DFT results

α-cristobalite SiO2(101) surface with 4.9 single silanol groups per nm², F atom (in F4P; bonded to P; F-P 1.60 Å; one of 2 alike) of reacted PF5 (split into F4HOP (with OH from the slab, with no bond to the surface) and F (on Si)), coverage 0.61 per nm² by HSE06 ΔSCF on r2SCAN+rVV10 geometries (remark: not checked against measurements; other products may be lower) -> F 1s BE shift from the 5-atom average of F bonded to P in gas-phase PF5 -2.24 eV
bare GaN(10-10), F atom (bonded to Ga of the surface; F-surface Ga 1.74 Å) of reacted NF3 (split into N2 (with N from the slab, on Ga) and 3 × F (on Ga)), coverage 1.01 per nm² by PBEsol ΔSCF on r2SCAN+rVV10 geometries (remark: not checked against measurements; other products may be lower) -> F 1s binding energy minus that of F bonded to N in gaseous NF3 -5.68 eV
Si(100)(2×1) with 0.5 ML OH and 0.5 ML H paired on each dimer, with OH confined to one side of the row, F atom (bonded to Ta; F-Ta 1.85 Å) of intact adsorbed TaF5, coverage 0.85 per nm² by PBEsol ΔSCF on r2SCAN+rVV10 geometries (remark: not checked against measurements; the surface is metastable, as it has a lower form; less sure, as electrons probably drifted into a level that the hole pulls down) -> F 1s BE shift from the 5-atom average of F bonded to Ta in gas-phase TaF5 -2.33 eV
cubic Y2O3, pair made of fluorine incorporated on the oxygen sublattice and silicon incorporated on the yttrium sublattice, charge -2, on the Y site with 6 O at 2.25 to 2.33 Å, atom: F with 3 Y at 2.19 to 2.39 Å and 4 O at 2.69 to 2.76 Å, part of the defect by PBEsol ΔSCF on r2SCAN geometries (remark: such values missed their lab check, which had only other elements) -> F 1s XPS chemical shift vs. F on the O site (q = +1) -1.93 eV